r2SCAN run on Ti3Co13 (space group P-6m2) (remark: doubtful) finished: net spin moment = 1.03 μB per atom